First-principles data

F$_6$MgTi in No. 225 | DFT (LDA) | lowest Γ-point phonon frequency excluding acoustic modes (imaginary reported as negative): -63.61 1/cm